Simulation summary

compound, space group, theory, volume [Å³/atom]
CsHf6Te2Se2, No. 99, r2SCAN+rVV10, 27
Mg4NbV4P15O48, No. 1, r2SCAN+U, 12